r2SCAN meta-GGA run on ZrInSn (Cmcm, #63) finished: formation energy from the elements = -0.42 eV/atom
r2SCAN+rVV10 run on AgZnInTe3 (I-42d) finished: formation energy from the elements = -0.38 eV/atom
DFT (PBEsol) run on HgBiSb (Cm, #8) finished: formation energy from the elements = 0.03 eV/atom
r2SCAN+U run on CaGaTi(PO₄)₃ (R3c, #161) finished: formation energy from the elements = -2.80 eV/atom